Computed values

According to PBE0@PBE, ordered BiSbSe1.5Te1.5 (space group #6) has a calculated band gap of 0.73 eV.